Simulation summary

crystal; space group; system; theory; longest Zn bond length in the first coordination shell [Å]; strain perpendicular to the (001) plane [%]
Mg3O4Zn; C2/m; ε_biax = -3.6% in the (001) plane; DFT-PBEsol; 2.186; 2.591